Simulation summary

Calculations on the (0 1 0) surface of Cs₂SnZn₂Te₄ [C2/m] (6.7 Å slab) with N12-SX yield a calculated E_gap of 1.76 eV.